First-principles data

With r²SCAN+rVV10, we obtain for a substrate-free Hf0.5Zr0.5O2 film with a thickness of 6 cation layers, cut parallel to the (010) plane of the polar Pca21 crystal (polar axis [001], Hf planes alternating with Zr planes, NH-for-O substitution at a coverage of 2 per 27 Å² on each surface) (remark: not checked against measurements) a cation sublattice layer spacing L1–L2 (L1 at the surface, both faces averaged) of 2.184 Å, a cation sublattice layer spacing L2–L3 (L1 at the surface, both faces averaged) of 2.693 Å and a cation sublattice layer spacing L3–L4 (L1 at the surface, both faces averaged) of 2.326 Å. With r²SCAN+rVV10, we obtain for a free-standing (101) film of 5 cation layers cut from monoclinic (P21/c) HfO2 (bare) (remark: not checked against measurements) an interplanar spacing of cation planes 1 and 2, indexed from the surface with the higher vacuum energy level of 1.340 Å, an interplanar spacing of cation planes 2 and 3, indexed from the surface with the higher vacuum energy level of 1.861 Å, an interplanar spacing of cation planes 3 and 4, indexed from the surface with the higher vacuum energy level of 2.051 Å and an interplanar spacing of cation planes 4 and 5, indexed from the surface with the higher vacuum energy level of 1.130 Å. Calculations on a substrate-free ZrO2 film with a thickness of 8 cation layers, cut parallel to the (101) plane of the polar Pca21 crystal (P along c, adsorption of 1 OH⁻ on the P+ surface and 1 H⁺ on the P− surface per 37 Å²) with r²SCAN+rVV10 (remark: not checked against measurements) yield an interlayer separation Δz between cation planes 1 and 2 (plane 1 at the positive polar surface) of 1.660 Å, an interlayer separation Δz between cation planes 2 and 3 (plane 1 at the positive polar surface) of 1.848 Å, an interlayer separation Δz between cation planes 3 and 4 (plane 1 at the positive polar surface) of 1.832 Å, an interlayer separation Δz between cation planes 4 and 5 (plane 1 at the positive polar surface) of 1.837 Å, an interlayer separation Δz between cation planes 5 and 6 (plane 1 at the positive polar surface) of 1.798 Å and an interlayer separation Δz between cation planes 6 and 7 (plane 1 at the positive polar surface) of 1.923 Å.